DFT results

Within r2SCAN meta-GGA, PbGe in I-4m2 is found to have an electronic DOS in a window of about ±0.2 eV centered on the Fermi energy of 0.475 states/eV per atom. Ru7Ni in P4/mmm was studied in DFT-LDA, where its electronic DOS in a window of about ±0.2 eV centered on the Fermi energy equals 1.907 states/eV per atom. Within DFT (PBEsol), rhombohedral Hf2Nb2N3 in R3m is found to have an electronic DOS in a window of about ±0.2 eV centered on the Fermi energy of 0.544 states/eV per atom. Within r2SCAN meta-GGA, AgCu2Al3 in P2/m (+1.5% shear strain between [100] and [010]) is found to have an electronic DOS in a window of about ±0.2 eV centered on the Fermi energy of 0.292 states/eV per atom, a strain energy per atom of 0.365 meV per atom and a τ of 0.538 GPa. tetragonal iron(II) selenide in P4/nmm was studied in DFT-LDA (remark: doubtful), where its electronic DOS in a window of about ±0.2 eV centered on the Fermi energy equals 0.695 states/eV per atom and its average Fermi velocity equals 2.682 10⁵ m/s. rhombohedral Ta5CN4 in R-3m (at 3 gigapascals) was studied in DFT (PBEsol), where its electronic DOS in a window of about ±0.2 eV centered on the Fermi energy equals 0.372 states/eV per atom. tetragonal ordered Ta0.5Nb0.5C in P4/mmm was studied in DFT (PBEsol) (remark: doubtful), where its electronic DOS in a window of about ±0.2 eV centered on the Fermi energy equals 0.341 states/eV per atom. Heusler LiAg2In was studied in PBE+D3(BJ), where its electronic DOS in a window of about ±0.2 eV centered on the Fermi energy equals 0.269 states/eV per atom, its average Fermi velocity equals 12.73 10⁵ m/s, its VRH shear modulus G equals 20.48 GPa, its E_VRH equals 56.26 GPa, its C11 equals 82.20 GPa and its C12 equals 70.44 GPa. Within DFT (PBEsol), tetragonal ordered Hf0.5Ti0.5N in P4/mmm is found to have an electronic DOS in a window of about ±0.2 eV centered on the Fermi energy of 0.400 states/eV per atom and an average Fermi velocity of 7.478 10⁵ m/s. hexagonal ZnY6Ag in P-6m2 (with the lattice vectors of MgY6Ag) was studied in r2SCAN meta-GGA, where its electronic DOS in a window of about ±0.2 eV centered on the Fermi energy equals 1.000 states/eV per atom. Within DFT (PBEsol), hexagonal tungsten phosphide in P63mc is found to have an electronic DOS in a window of about ±0.2 eV centered on the Fermi energy of 0.649 states/eV per atom. tetragonal distrontium iridium tetroxide in I4/mmm was studied in DFT (PBEsol), where its electronic DOS in a window of about ±0.2 eV centered on the Fermi energy equals 0.524 states/eV per atom. rhombohedral VWCN in R3m (uniaxial strain ∥ [0001]: +1%) was studied in PW91, where its electronic DOS in a window of about ±0.2 eV centered on the Fermi energy equals 0.454 states/eV per atom, its average Fermi velocity equals 4.376 10⁵ m/s, its strain energy per atom equals 0.972 meV per atom and its uniaxial tensile stress (negative in compression) equals 3.139 GPa. Within r2SCAN meta-GGA, tetragonal Au2Cu2InAg in I4mm is found to have an electronic DOS in a window of about ±0.2 eV centered on the Fermi energy of 0.318 states/eV per atom. Within DFT (PBE), NiCuAl2 in P4/mmm (-1% biaxial strain in the (100) plane) is found to have an electronic DOS in a window of about ±0.2 eV centered on the Fermi energy of 0.228 states/eV per atom, an average Fermi velocity of 9.284 10⁵ m/s, a strain energy per atom of 0.937 meV per atom and a half-trace of the in-plane stress tensor (compression negative) of -0.977 GPa. Within RPBE, orthorhombic PbCo2CO in Fmmm is found to have an electronic DOS in a window of about ±0.2 eV centered on the Fermi energy of 0.485 states/eV per atom, a spin polarisation of the electronic states near the Fermi level of -3.37 % and a largest on-site spin moment of 0.160 μ_B.